Computed values

We ran evGW0@r2SCAN on C18H14O2Se2 (P-1) (+1.5% biaxial strain in the (010) plane) and found that its calculated Eg (direct) is 2.534 eV.
When RhRbS₂ (R3̄m) is calculated with DSH, the calculated Eg (direct) is 2.718 eV.
When HfHg₃Se₂Br₆ (P2₁/c) is calculated with HSE12s, the calculated Eg (direct) is 3.362 eV.
We ran DD-RSH-CAM on C₇H₆N₄Se (P1̄) and found that its calculated Eg (direct) is 4.333 eV.
We ran HSEsol on HgZnMg₄As₄ (P3m1) (uniaxially strained by -4.5% along [0001], zero transverse strain) and found that its calculated Eg (direct) is 0.847 eV and its median optical transition energy E_med is 3.844 eV.
When BaH₄O₂Br₂ (C2/m) is calculated with DD-RSH-CAM, the calculated Eg (direct) is 8.401 eV.
When CdBa₄O₅ (I4/m) (fixed Ba₄SrO₅ cell) is calculated with rSCAN, the calculated Eg (direct) is 2.434 eV.
We ran evGW0@PBEsol on IrRbS₂ (P3̄m1) and found that its calculated Eg (direct) is 2.219 eV.